Computed values

Formula  System  Theory  Remark  Segregation energy from its most stable site in bulk Rh (negative if bound) (most stable site) [eV]
Mo-doped Σ3 (111)[1-10] coherent twin grain boundary of fcc Rh  1.33 solutes per nm² of boundary  RPBE  the same calculation in r2SCAN missed its lab check  -0.05